* Au2 Zn1 Zr3 (P4/mmm): r²SCAN average atomic basin volume of zirconium from Bader analysis 15.6 Å³, average atomic basin volume of gold from Bader analysis 25.4 Å³, average atomic basin volume of zinc from Bader analysis 19.5 Å³
* C14H14MoO6 (P-1): r²SCAN+rVV10 shifted to the HSE06 gap long-wavelength limit of the optical refractive index n∞ 1.83, high-frequency relative permittivity 3.34, n(589 nm) 1.88, optical birefringence (λ → ∞) 0.127, birefringence at 589 nm 0.136, reciprocal dispersive power 21
* Ag5 Ga5 Zn2 (C2/m): r²SCAN resistivity × MFP, worst axis 19.7 ×10⁻¹⁶ Ω m²
* C12H24N6O6S4 (P-1): r²SCAN+rVV10 shifted to the HSE06 gap long-wavelength limit of the optical refractive index n∞ 1.71, high-frequency relative permittivity 2.91, n(589 nm) 1.74, optical birefringence (λ → ∞) 0.183, birefringence at 589 nm 0.216, reciprocal dispersive power 28